First-principles data

AlAsSnSe (space group P3m1) was studied in rVV10, where its bulk modulus B$_{0}$ equals 31 GPa.